DFT results

According to r2SCAN+rVV10, Al (111) [Fm-3m] on top of Sr₄As₂O (101) [I4/mmm] (remark: this method failed a lab check: work of separation) has a work per unit area to separate the interface into two free surfaces of 1.00 J m⁻².

At the r2SCAN+rVV10 level, a GaS/Bi₂Te₃ heterobilayer shows an interlayer binding energy of 12.7 meV Å⁻², an interlayer spacing of 3.56 Å and an interlayer dipole step of -0.0479 eV.

At the r2SCAN+rVV10 level, Ag (111) [Fm-3m] on top of Li₃P (10-10) [P6₃/mmc], fit 4 (remark: this method failed a lab check: work of separation) shows a work per unit area to separate the interface into two free surfaces of 0.799 J m⁻².

At the r2SCAN+rVV10 level, bilayer In₂Te₅ shows a k_n of 43.1 GPa/nm, a shear stiffness K_s of 9.18 GPa/nm and a z_min(upper-layer nuclei) − z_max(lower-layer nuclei) of 2.78 Å.